| crystal | space group | case | method | remark | result |
|---|---|---|---|---|---|
| a shorted capacitor of monoclinic (P21/c) ZrO2 (001) between Mo(110) electrodes | - | 8 cation planes thick, clamped to the polar phase's lattice, twofold axis a along the polar phase's long axis, bcc Mo strained to fit the film, abrupt single-domain model | r²SCAN+rVV10 | the same calculation in HSE06 missed its lab check | ΦBn averaged over both interfaces 0.94 eV; hole injection barrier averaged over the top and bottom electrodes 3.25 eV |
| amorphous InGaZnO4 of low density (5.53 g/cm³) | - | In atom (bonded to 6 O; 3.85 Å from the defect) at an O vacancy holding two H (charge 0; as two H on metals; the missing O was bonded to 1 In, 1 Ga and 1 Zn; nearest metals Zn at 2.6 Å, In at 2.6 Å, Ga at 2.7 Å, Zn at 2.9 Å and Zn at 3.2 Å) | LAK on r²SCAN geometries | such values missed their lab check, which had only other elements; a learned potential made the glass | C_Q(¹¹⁵In) -217 MHz |
| hexagonal carbon | P63/mmc, No. 194 | graphite-type structure, (0001)[1-100] shear, all other stress components relaxed | optB88-vdW | the same calculation in r2SCAN+rVV10 missed its lab check; so low a stress is rough, and there may be a later peak | ideal shear strength (first maximum of the true stress) 0.18 GPa |
| monoclinic hafnium oxide | P21/c, No. 14 | nearest-neighbor N_O–Al_Hf pair, charge +3, spin 1/2, on the O site with 3 Hf at a mean 2.08 Å, about C1 symmetry, nucleus: O with 1 Al at 1.85 Å and 3 Hf at 2.19 to 2.26 Å, 2.61 Å from the atom with the most spin | PBEsol on HSE06 geometries | - | a_iso(¹⁷O) -1.62 MHz; axial component of the ¹⁷O hyperfine tensor, (A∥ − A_iso)/2 -2.39 MHz; ¹⁷O CQ 1.01 MHz; local spin population from Voronoi analysis 0.014 electrons |
| V_O+NH near the interface of amorphous SiO2 on amorphous InGaZnO4 | - | depth in a-InGaZnO4 = 6.4 Å, relative to interface 1 | HISS | one site in one model; the passivant doesn't stay bonded at the defect; includes a wider rearrangement of the stack; an unsure charge correction; the same calculation in HSE06 missed its lab check | +4/+3 trap level above the valence band edge of amorphous InGaZnO4 1.51 eV; +3/0 trap level above the valence band edge of amorphous InGaZnO4 2.33 eV |
| alpha-quartz SiO2 | P3221 | Hf on Si's site next to interstitial F, charge -1, atom: O with 1 Si at 1.58 Å and 1 Hf at 1.97 Å, 2.0 Å from the defect | r2SCAN meta-GGA | - | net Bader charge on O in the ground state -1.46 e; shift in the QTAIM atomic charge of O from its value in the defect-free crystal 0.16 e |
| bare W(110) | - | MoCl5 adsorbed on a full inhibitor layer of methanethiol (bound by MeSH → CH3S* + ½ H2; 8.1 per nm²), less one molecule per cell,, 1.48 nm² cell | rev-vdW-DF2//r²SCAN+rVV10 | not checked against measurements; the adsorbed precursor is ionized, so this holds only at about one per cell; the reference layer relaxed to a lower form | adsorption energy for molecular (undissociated) adsorption, negative if favorable -2.04 eV |
| free-standing (110) film of 14 cation layers cut from zinc blende (F-43m) ZnO | - | orientation given in the axes of a 4.5 × 4.5 × 4.5 Å cell, both faces clean | r²SCAN+rVV10 | not checked against measurements | mean cation–O bond length for 3-coordinate O at the surface 1.89 angstrom; mean net Bader charge of surface O coordinated to 3 metal atoms -1.21 e |
| hydroxylated monoclinic ZrO2(-111) with 4.5×10¹⁴ cm⁻² bridging OH groups | - | reaction O-H* + BCl3 → O-BCl2* + HCl (first ligand exchange), in-plane supercell area 1.33 nm² | r²SCAN+rVV10 | not checked against measurements; other bonds change too | overall reaction energy, from separated reactants to separated products -2.45 eV; pre-desorption reaction energy, from separated reactants to adsorbed products -2.98 eV; product desorption energy 0.53 eV |
| cubic iron | Im-3m, No. 229 | N at a vacancy trap site, ferromagnetic, N with 5 Fe neighbors, vacancy formation included, N referenced to gas-phase N2 | RPBE | not checked against measurements | solution energy without ZPE correction 1.62 eV; E_sol (with ZPE) 1.64 eV |
| non-crystalline SiBCN with 8 atom % H (represented by Si28B24N54C8H10) | - | reaction B-N + H2O → B-OH + H-N of one molecule with one B-N bond, at one 1.44 Å bond picked for a low product, with the attacked B bonded to 2 N and 1 C, and the leaving N to 1 H and 2 B at angles of 104° and 114° to the bond | PBE0-D3(BJ) on r²SCAN+rVV10 geometries | the same calculation in r2SCAN+rVV10 missed its lab check on reaction energies; the glass is a bond-switching model; this glass's gap and easiest reactions may be those of defects | reaction energy relative to the gas-phase molecule and the pristine glass (negative = exothermic) -2.34 eV |
| the aqueous equilibrium [Al(H2O)6]³⁺ + C2O4²⁻ ⇌ [Al(C2O4)(H2O)4]⁺ + 2 H2O | - | ligand, in any protonation state: oxalate | ωB97M-V/SMD//B3LYP-D4 with 12 explicit outer waters | this method missed its lab check; the method's mean absolute error on like measurements is 1.8 log units | common logarithm of the equilibrium binding constant at 25 °C 12.1; standard Gibbs free energy change for the reaction at 25 °C -69.3 kJ/mol |
| fluorinated bixbyite In2O3(111), with 3.4 F per nm² | - | reaction In* + 3 F* + Si(CH3)3(OCH3)(g) → In vacancy + InF2(OCH3)(g) + SiF(CH3)3(g) at a top In atom (originally bonded to 3 O and 3 F), 1.78 nm² cell | rev-vdW-DF2//r²SCAN+rVV10 | r2SCAN+rVV10 missed its lab check on which materials etch | overall ΔE per removed atom 5.27 eV |
| Cl⁺ elimination from SiCl3(SH)⁺ in vacuum to yield SiCl2(SH) | - | - | ωB97M-V//ωB97X-D3(BJ) | not checked against measurements | E_diss at 0 K 7.68 eV |
| amorphous Ga2O3 | - | O atom (neighbours Ga at 1.84 Å (which has 4 O), Ga at 1.86 Å (4 O), Ga at 1.91 Å (5 O)), defect-free, quenched sample 1 | HSE06 ΔSCF on r²SCAN geometries | not checked against measurements; a learned potential made the glass | EB(O 1s) − ⟨EB(O 1s, defect-free film)⟩ -0.13 eV |
| nitrogen occupying interstitial sites at the (110) twin boundary of MnP-structured NiSi | - | solute coverage of 2.94 nm⁻² | PBEsol + Landauer transport | the same calculation in r2SCAN missed its lab check on pure metals' clean boundaries | solute-induced increase in specific grain boundary resistance 0.63 fΩ m²; area-normalized resistance 1.78 fΩ m²; average probability of electron reflection 52.3 %; G/A (Landauer) 0.2942 ×10¹⁵ S/m² |
| WC | P-6m2 | interstitial H, most stable site, H next to 3 W and 6 C, H taken from H2 gas | RPBE on rescaled r²SCAN geometries | not checked against measurements | solution energy without ZPE correction 0.82 eV; heat of solution with the ZPE correction calculated in r2SCAN 0.97 eV |
| rutile germanium dioxide | P42/mnm, No. 136 | nearest-neighbor V_O–V_Ge pair, charge -1, spin 1/2, about Cs symmetry, nucleus: Ge with 6 O at 1.74 to 1.96 Å, 1.91 Å from the atom with the most spin | PBEsol on HSE06 geometries | the isotropic part lacks core polarization | isotropic ⁷³Ge hyperfine constant 11.5 MHz; b(⁷³Ge) (hyperfine tensor with A∥ = a + 2b) 0.22 MHz |
| Al-terminated θ-CuAl2(110) with one adsorbed Al atom per cell | - | cut with its top layer 1.35 Å above the next (Al) layer, termination variant 1, 163 Å² surface cell | PBEsol + Boltzmann transport | the same calculation in r2SCAN missed its lab check on pure metals | diffuse scattering fraction 1 - p (0 for specular scattering) 0.460; current-direction-averaged slope of film resistivity versus inverse thickness per surface, thick-film limit 5.74 μΩ cm nm; (ρ − ρ_bulk)·d per surface of a thick film, current parallel to [001] 4.96 μΩ cm nm; (ρ − ρ_bulk)·d per surface of a thick film, current parallel to [1-10] 6.54 μΩ cm nm; non-specular (diffuse) scattering cross section per defect 13.7 Å²; Δ(ρt) relative to the clean surface, per defect per nm² 1.71 μΩ cm nm |
| single Cr atom adsorbed on a free-standing 1H-MoS2 monolayer containing one substitutional Re at one Mo site | - | - | RPBE on r²SCAN+rVV10 geometries | the same calculation in r2SCAN+rVV10 missed its lab check | binding energy at the most stable site, relative to the free atom (positive = bound) 0.94 eV; ΔE_min (ref. adatom on pristine sheet) -0.10 eV |
| gas-phase reaction ZrMe2 → ZrMe + Me | - | - | a collision-limit estimate on PBE0-D3(BJ) | not checked against measurements; a ground state's spin is unsure | upper limit of log10 k∞ (k∞ in s⁻¹) at 200 °C -15.6; upper limit of log10 k∞ (k∞ in s⁻¹) at 300 °C -9.9; upper limit of log10 k∞ (k∞ in s⁻¹) at 400 °C -5.9 |
| CH2CHCO adsorbed on Ru(0001) | - | - | RPBE//rev-vdW-DF2 | the same calculation in rev-vdW-DF2 missed its lab check; some starts fell apart, so it may be short-lived | energy of formation from CH4(g), H2O(g) and H2(g) 3.97 eV |
| H-passivated Si(100)-2×1 with each dimer atom bonded to one H | - | reaction SiH4 → SiH3* + H* (opening one of the surface's Si-Si bonds), in-plane cell area 1.18 nm² | ωB97M-V//r²SCAN+rVV10 with a CCSD(T) cluster correction | r2SCAN+rVV10 missed its lab check on barriers | transition-state level, with the zero of energy at the separated reactants 2.32 eV |
| reaction Mo(CH2CHCHCH2)3(g) + 2 H2(g) → Mo(s) + CH2CHCHCH2(g) + 4 C2H4(g) | - | - | RPBE//rev-vdW-DF2 | this method missed its lab check, putting depositions too far uphill | ΔE_rxn (electronic) -1.11 eV; ΔG_rxn (200 °C, each gas at 1 bar) -3.14 eV; ΔG_rxn (300 °C, each gas at 1 bar) -3.59 eV; ΔG_rxn (400 °C, each gas at 1 bar) -4.03 eV |